DFT results

(-111) facet of monoclinic HfO2, bare before replacement of O by 2 Cl at 0.8 nm⁻², recoil ejection of Hf from the surface, outward kick perpendicular to the surface on the Hf atom (5 Hf-O plus 2 Hf-Cl surface bonds, 1.77 Å below the top atom), 1.31 nm² supercell at 0 K by RPBE on r2SCAN geometries (remark: not checked against measurements) -> frozen-atom removal energy (to take neutral Hf far away with every atom frozen) 22.16 eV
(2×1)-reconstructed Si(100) surface with one H per dimer atom, to which 2.5 HCl per nm² are then added, recoil ejection of SiHCl from the surface, outward momentum normal to the surface imparted to the entire SiHCl moiety, attached via 2 Si–Si bonds with its Si lying 3.12 Å beneath the topmost atom, 1.18 nm² simulation cell, 0 K by DFT (r2SCAN) (remark: this method missed its lab check on differences between elements' cohesive energies) -> frozen-atom removal energy (to take neutral SiHCl far away with every atom frozen) 4.62 eV